DFT results

HSE06, with the vacuum from r2SCAN+rVV10 run on ZnInIO₆ (101̄0) surface (P321) finished: ionisation potential at the HSE06 level = 9.40 eV, HSE06 electron affinity of the most stable surface = 6.19 eV
HSE06 run on LiSn₂N₃ (Cmc2₁) finished: calculated Eg^dir = 1.99 eV